Computed values

| formula | space group | case | theory | remark | result |
|---|---|---|---|---|---|
| dehydrated a-SiO2 (strained, exposed Si sites, 1.4 free OH nm⁻²) | - | Cl atom (bonded to Si of the surface) of reacted Si2Cl6 (split into Cl5Si2 (on O) and Cl (on Si)), coverage 0.69 per nm² | r2SCAN ΔSCF on r2SCAN+rVV10 geometries | not checked against measurements; one small patch, and a learned potential made the glass; the surface is metastable, as it has a lower form; other products may be lower | core-level Cl 2p3/2 binding-energy shift (relative to Cl bonded to Si in gaseous Si2Cl6) -0.54 eV; initial-state part of the Cl 2p3/2 shift (relative to Cl bonded to Si in gaseous Si2Cl6) -0.13 eV; final-state (screening) part of the Cl 2p3/2 shift (relative to Cl bonded to Si in gaseous Si2Cl6) -0.41 eV |
| hydroxylated α-Al2O3(0001) at 15.3 bridging OH per 100 Å², after replacing 15.3 OH per 100 Å² by Cl | - | 1.37 nm² cell | rev-vdW-DF2//r2SCAN+rVV10 | a rebuilt layer, which a real surface needn't reach | shift of the vacuum level from the unmodified surface (against the potential deep in the slab) 2.44 eV |
| low-density amorphous InGaZnO4 (5.24 g/cm³) | - | Zn atom (bonded to 5 O; 2.49 Å from the defect) at interstitial H (charge +1; as a hydroxyl; nearest metals Ga at 2.4 Å, Zn at 2.5 Å, In at 2.9 Å, Zn at 2.9 Å and Zn at 3.0 Å) | LAK on r2SCAN geometries | such values missed their lab check; a learned potential made the glass; includes a lasting rearrangement of the glass | quadrupole coupling C_Q of ⁶⁷Zn 14.7 MHz |
| β-Si3N4 | #176 | vacancy–vacancy complex (VN–VSi), charge +1, spin 1, on the N site with 3 Si at a mean 1.73 Å, about C1 symmetry, nucleus: N with 2 Si at 1.64 Å, 3.09 Å from the atom with the most spin | r2SCAN on HSE06 geometries | - | quadrupole coupling eQVzz/h of ¹⁴N -1.07 MHz; net spin on the atom (in its Voronoi cell) 0.167 electrons |